compound & symmetry & system & method & remark & result \\
\hline
(2×1)-reconstructed Si(100) surface with each dimer atom capped by a single H & - & band of the C-O stretch of O bonded to C and Ir (mixed with the C-C stretch of CH bonded to two C; the higher in wavenumber of 2 such; 2 modes per cell) at the reacting site after the step Si-H* + Ir(acac)3 → Si-Ir(acac)2* + Hacac, 1.2 nm² supercell & r²SCAN+rVV10 & the product may have lower forms & average bond length for the stretching mode 1.281 Å; interatomic force constant along the bond axis, from the Cartesian Hessian 40.3 eV/Å²; relative weight of the specified vibration in the band 59 % \\
V$_2$N (divanadium nitride) & P$\bar{3}$1m, #162 & O interstitial migration & PBEsol on rescaled r²SCAN geometries & not checked against measurements & 3D migration energy barrier E$_m$ without zero-point correction 2.73 eV; 3D diffusion barrier with r2SCAN zero-point correction 2.72 eV \\
near-interfacial V_O defect with one H atom added, a-Al$_2$O$_3$ on a-SiO$_2$ & - & distance from interface 1 into the amorphous Al$_2$O$_3$: 5.2 Å & r²SCAN & one site in one model; includes a wider rearrangement of the stack; a lower structure may be missing; the passivant doesn't stay bonded at the defect; its depth differs with its charge; not checked against measurements & H dissociation energy to interstitial H 2.1 Å into a-Al$_2$O$_3$, E$_F$ at the VBM of a-Al$_2$O$_3$ 1.35 eV \\
ZrN (zirconium(III) nitride) & Fm$\bar{3}$m, #225 & bound O–vacancy pair, with the vacancy on the N site,, nearest neighbors of O: 6 Zr & r²SCAN & - & Bader charge on O -1.53 e; O Bader volume 11.8 Å³ \\
wurtzite BeO & P63mc & Bi on Be's site & r²SCAN with HSE06 band edges & a charge may not be stable & q$_{min}$ (lowest stable charge state) -5 e \\
initially bare monoclinic HfO2(-111), then modified (O replaced by 2 F: 10.7 per nm²) & - & recoil ejection of HfF2 from the surface, kick along the outward normal to the group HfF2 as a whole, which has 4 Hf-F bonds to the surface and whose Hf lies 1.63 Å below the highest atom, 1.31 nm² cell at 0 K, one trajectory after a recoil of 10.88 eV & r²SCAN molecular dynamics & may be off, as the trajectory didn't conserve energy well & net potential-energy increase ΔE$_p$ after 179.97 fs 5.31 eV \\
InSb (F-43m) with Sn on 1.56% of the In sites (2.3×10²⁰ cm⁻³) & - & periodic array of neutral dopants, at the undoped r2SCAN+rVV10 lattice, no spin-orbit coupling & r²SCAN & not checked against measurements & Fermi level relative to the conduction band minimum in the rigid-band model of the undoped host with the same number of electrons 0.842 eV; rigid-band density of states at the Fermi level of the undoped host at the same electron concentration 1.9e+21 per eV per cm³ \\
Co (cobalt metal) & Fm$\bar{3}$m, #225 & foreign Ag atom on the (111) crystal face, unreconstructed vicinal (332) surface, close-packed B-type steps (triangular microfacet), terrace width 11.3 Å, Ag adatom in an fcc hollow site on the terrace, one per 7.3 Å of step length & PBEsol & - & z − z(unrelaxed terrace) 2.08 Å; shortest silver-cobalt distance 2.56 Å \\
adsorbate-free W (110) facet & - & N atom (bonded to 2 C and Sn, and to W of the surface; one of 2 alike) of intact adsorbed Sn(NMe2)4, surface concentration Γ = 0.88 nm⁻² & r²SCAN ΔSCF on r²SCAN+rVV10 geometries & its lab check passed, but had no case like this; at best metastable, as a reacted form is lower & N 1s BE (vs. E$_F$, one-point calibration to experiment) 398.07 eV \\
a-InGaZnO (In:Ga:Zn = 3:1:1) & - & O atom (bonded to 2 In and 2 Zn; 2.49 Å from the defect) at interstitial H (charge +1; as a hydroxyl; nearest metals Zn at 2.3 Å, Zn at 2.5 Å, In at 2.6 Å, In at 2.8 Å and In at 2.8 Å) & r²SCAN & not checked against measurements; a learned potential made the glass; includes a lasting rearrangement of the glass; without the cell's charged background, about 0.2 eV higher per unit of positive charge; with the core hole its sign may differ & initial-state oxygen 1s core-electron binding energy minus its mean value in the film without defects -0.18 eV; initial-state contribution to the O 1s binding energy shift, referenced to the same atom with no defect present -0.36 eV \\
reaction AlH3(N(CH3)3)* → AlH2(N(CH3)3)* + H* on Al/Ir-terminated IrAl(110) precovered with 6.8 Cl per nm² & - & 1.02 nm² surface supercell & optB88-vdW//rev-vdW-DF2 & the same calculation in rev-vdW-DF2 missed its lab check on clean surfaces' barriers; the saddle has no imaginary mode on a rigid slab; any barrier to entering the layer is left out & transition-state energy relative to the gas-phase reactant -3.14 eV \\
a-InZnO (In:Zn = 5:1) & - & O atom (bonded to 2 In and 2 Zn; 3.92 Å from the defect) at an O vacancy (charge +2; the missing O was bonded to 4 In; nearest metals In at 1.8 Å, In at 2.4 Å, In at 2.9 Å, In at 3.0 Å and Zn at 3.2 Å) & LAK on r²SCAN geometries & such values missed their lab check; a learned potential made the glass & NQCC C_Q for ¹⁷O 2.55 MHz \\